clean cobalt (0001) versus OH-terminated amorphous SiO2 (4.1 OH/nm²), initial uptake of HfCl4 after the inhibitor bis(dimethylamino)dimethylsilane (100 Pa; a layer with a one-molecule gap in each cell wherever it stays, which leaves Co(0001) with none), gas-phase precursor at a pressure of 10 Pa; transition-state theory on optB88-vdW//r²SCAN+rVV10 (no better than guessing on published processes) (remark: r2SCAN+rVV10 missed its lab check on sticking probabilities; first steps on ideal surfaces, not a film's selectivity; one patch of a glass that a learned potential made; the limits are for a further step that takes 1 s or no time; the slab has a lower form; this approach missed its lab check on selectivity; uptake on Co(0001) may be too high; uptake on SiO2 may be too high); lower limit of log10 of the uptake rate on Co(0001) over that on SiO2 (350 °C) -1.1; upper limit of log10 of the uptake rate on Co(0001) over that on SiO2 (350 °C) 1.0